Computed values

HSE06 run on SiO2 on the polar faces of 4H-SiC (model 4), C atom (bonded to 4 Si at 1.88 to 1.90 Å; 6.4 Å into the 4H-SiC from the interface at the Si face (0001) of 4H-SiC) in a stack (remark: one small model of the interface) finished: ground-state C partial charge from intrinsic atomic orbitals = -1.06 e